Calculated properties

Ru(EtCp)2 adsorbed on hydroxylated anatase TiO2(001), with 4.7 terminal OH per nm², molecular adsorption, coverage 0.78 nm⁻² by r2SCAN+rVV10 (remark: the real surface's reconstruction is left out) => shortest bond from adsorbate Ru to surface H 2.46 Å, largest change in Ru-C bond length on adsorption 0.017 Å